We ran PBEsol on ruthenium interfacial diffusion at the coincidence-lattice interface of Rh(111) against Al-terminated Al2O3(0001) in its α phase (commensurate 3:1 interface supercell, rotated 30°, Al2O3 strained -2.2%/-2.2%) (remark: the same calculation in r2SCAN missed its lab check; an idealized interface; not relaxed in its magnetic state; the cell's two interfaces act on each other across the thin layer) and found that its sum of migration energy along [-101] and any defect formation energy is 3.37 eV, its sum of migration energy along [1-21] and any defect formation energy is 3.37 eV, its activation energy in the easiest direction minus the bulk value is -1.07 eV and its activation energy of the triple product sδD_gb minus that of bulk diffusion (easiest direction) is -1.17 eV.

We ran PBEsol on Cu migration along the Σ5 (310)[001] symmetric tilt grain boundary in fcc Rh (remark: the same calculation in r2SCAN missed its lab check; may depend on the cell's width) and found that its sum of migration energy along [001] and any defect formation energy is 2.15 eV, its sum of migration energy along [1-30] and any defect formation energy is 1.53 eV, its activation energy in the easiest direction minus the bulk value is -2.25 eV and its activation energy of the triple product sδD_gb minus that of bulk diffusion (easiest direction) is -2.46 eV.

When O lattice diffusion in bcc Nb is calculated with RPBE (remark: the same calculation in r2SCAN missed its lab check), the Q (formation + migration) is 0.93 eV.

We ran RPBE on S grain-boundary diffusion in the (11-21)[1-100] symmetric tilt GB of HCP Ru (remark: the same calculation in r2SCAN missed its lab check) and found that its sum of migration energy along [1-100] and any defect formation energy is 2.70 eV, its sum of migration energy along [11-2-6] and any defect formation energy is 2.85 eV, its activation energy in the easiest direction minus the bulk value is -0.06 eV and its activation energy of the triple product sδD_gb minus that of bulk diffusion (easiest direction) is -1.32 eV.

When Cu diffusion in the fcc Au matrix, away from grain boundaries is calculated with RPBE (remark: the same calculation in r2SCAN missed its lab check), the Q (formation + migration) is 0.79 eV.

When Cl diffusion along the coincidence interface of Cu(111) with Ta-terminated trigonal Ta2N(0001) (commensurate 13:9 interface supercell, rotated 13.9°, Ta2N strained -1.2%/-1.2%) is calculated with PBEsol (remark: the same calculation in r2SCAN missed its lab check; an idealized interface), the sum of migration energy along [-101] and any defect formation energy is 1.86 eV, the sum of migration energy along [1-21] and any defect formation energy is 1.86 eV, the activation energy in the easiest direction minus the bulk value is 0.26 eV and the activation energy of the triple product sδD_gb minus that of bulk diffusion (easiest direction) is -0.59 eV.

We ran r2SCAN on Nb transport along the coincidence interface of Cu(111) with β-Si3N4(0001) (commensurate 9:1 interface supercell, rotated 0°, Si3N4 strained -0.3%/-0.3%) (remark: this method missed its lab check; an idealized interface) and found that its sum of migration energy along [-101] and any defect formation energy is 1.57 eV and its sum of migration energy along [1-21] and any defect formation energy is 1.57 eV.

We ran RPBE on Si migration along the Σ5 (310)[001] symmetric tilt grain boundary in fcc Al (remark: the same calculation in r2SCAN missed its lab check) and found that its sum of migration energy along [001] and any defect formation energy is 0.42 eV, its sum of migration energy along [1-30] and any defect formation energy is 0.76 eV, its activation energy in the easiest direction minus the bulk value is -0.70 eV and its activation energy of the triple product sδD_gb minus that of bulk diffusion (easiest direction) is -0.90 eV.

When O diffusion along the coincidence interface between Mo (110) and the N-terminated (111) face of TiN (commensurate 14:13 interface supercell, rotated 0.8°, TiN strained 0.2%/-2.7%) is calculated with RPBE (remark: the same calculation in r2SCAN missed its lab check; an idealized interface), the sum of migration energy along [-111] and any defect formation energy is 1.60 eV and the sum of migration energy along [1-12] and any defect formation energy is 1.60 eV.

We ran PBEsol on O diffusion in the fcc Ag matrix, away from grain boundaries (remark: the same calculation in r2SCAN missed its lab check) and found that its Q (formation + migration) is 0.47 eV.

When Mn GB diffusion in bcc Mo (along the Σ3(111)[1-10] STGB) is calculated with PBEsol (remark: the same calculation in r2SCAN missed its lab check), the sum of migration energy along [1-10] and any defect formation energy is 2.47 eV, the sum of migration energy along [11-2] and any defect formation energy is 2.47 eV, the activation energy in the easiest direction minus the bulk value is -1.55 eV and the activation energy of the triple product sδD_gb minus that of bulk diffusion (easiest direction) is -2.68 eV.

When diffusion of Cl within the plane of the Σ3 (111)/[1-10] symmetric tilt GB of FCC Cu is calculated with RPBE (remark: the same calculation in r2SCAN missed its lab check), the sum of migration energy along [1-10] and any defect formation energy is 1.17 eV, the sum of migration energy along [11-2] and any defect formation energy is 1.17 eV, the activation energy in the easiest direction minus the bulk value is -0.07 eV and the activation energy of the triple product sδD_gb minus that of bulk diffusion (easiest direction) is -0.06 eV.